First-principles data

At the PBE+U level, rhombohedral Cs₂AgNi₃F₁₂ (space group R3̄m, #166) shows a lattice parameter along the a axis of 7.330 angstrom and a unit-cell edge length c of 18.72 angstrom.
According to DFT-PBE, monoclinic Mg₂ZnO₃ (space group C2/m, #12) (-1.5% isotropic strain within the (001) plane) has a lattice parameter along the a axis of 12.98 angstrom, a b lattice parameter of 2.985 angstrom, a unit-cell edge length c of 6.097 angstrom, a crystal density of 4.679 g/cm^3, an avg. NN distance r_NN of 2.103 angstrom and a smallest first-neighbour distance of oxygen of 2.095 angstrom.